We ran RPBE on B diffusion along the Σ11 symmetric tilt grain boundary of fcc Cu with boundary plane (113) and tilt axis [11̄0] (remark: the same calculation in r2SCAN missed its lab check) and found that its total activation energy for diffusion along [11̄0] is 1.48 eV, its total activation energy for diffusion along [332̄] is 1.48 eV, its change in diffusion activation energy from bulk to boundary (direction of lowest activation energy) is 0.60 eV and its Q_gb,min − Q_bulk + E_seg is -0.36 eV.

We ran GGA-PBEsol on in-plane diffusion of Mg in the Σ3 (112)/[11̄0] symmetric tilt GB of BCC Mo (remark: the same calculation in r2SCAN missed its lab check) and found that its total activation energy for diffusion along [11̄0] is 3.86 eV, its total activation energy for diffusion along [111̄] is 3.66 eV, its change in diffusion activation energy from bulk to boundary (direction of lowest activation energy) is -0.49 eV and its Q_gb,min − Q_bulk + E_seg is -0.47 eV.

We ran RPBE+D4 on hydrogen diffusing through bulk ruthenium (remark: the same calculation in r2SCAN missed its lab check) and found that its Q = E_f + E_m (E_f = 0 if no defect must form) is 0.53 eV.

We ran r²SCAN on migration of Mg along a Σ3 [11̄0](112) symmetric tilt grain boundary in fcc-Rh (remark: this method missed its lab check) and found that its total activation energy for diffusion along [11̄0] is 2.49 eV, its total activation energy for diffusion along [111̄] is 2.62 eV, its change in diffusion activation energy from bulk to boundary (direction of lowest activation energy) is -1.10 eV and its Q_gb,min − Q_bulk + E_seg is -1.27 eV.